Calculated properties

Formula & Space group & Case & Method & Result & experiment \\
\hline
Fe2Ni5Pd5 & Pmma & 2 + 2 superlattice & DFT (PBEsol) & E_f 0.0 eV per atom & - \\
ZrPdCuIn & P42/mmc & - & AM05 & near-Fermi-level density of states (DOS, window half-width ≈ 0.4 eV) 0.441 states/eV per atom & - \\
Cu2Al & Pnma & - & PET-OMAD-S (machine-learned potential) & E_f -0.2 eV per atom & Cu2Al (γ): formation enthalpy -68.9 kJ/mol \\
Ga2Te3 & I41md & - & DFT (PBEsol) & average volume per atom 34 Å³/atom & - \\